Simulation summary

According to MACE-MPA-0 (machine-learned potential), TiSiO4 (space group I41md, #109) has a Debye temperature derived from elastic moduli of 915.0 K.
At the GGA-PBEsol level, MgNi5Te6 (space group P-31m, #162) shows a Debye temperature derived from elastic moduli of 244.8 K.
At the GGA-PBEsol level, Cu5AgO2 (space group Cm) shows a Debye temperature derived from elastic moduli of 259.4 K.
According to GGA-PBEsol, Hf3Ti2TaN6 (space group C2/m) has a Debye temperature derived from elastic moduli of 587.9 K.
According to PET-OMat-S (machine-learned potential), CoNi2B (space group P1, #1) has a Debye temperature derived from elastic moduli of 469.4 K.
At the SevenNet-0 (machine-learned potential) level, AgGe2As3 (space group Cc, #9) shows a Debye temperature derived from elastic moduli of 141.1 K.
According to GGA-PBEsol, La6SbBi5 (space group C2/m, #12) has a Debye temperature derived from elastic moduli of 192.5 K.
According to r²SCAN, In2Se (space group P21/m, #11) has a Debye temperature derived from elastic moduli of 201.8 K.